Within PBEsol, F_i at the pure edge dislocation, b = (1/2)⟨110⟩, in Pd (space group Fm3̄m) (b = 1/2⟨110⟩, line direction ⟨112⟩, slip plane (111), defect spacing of 9.5 Å along the line) is found to have a distance of its best site from the core's centre of 1.8 Å.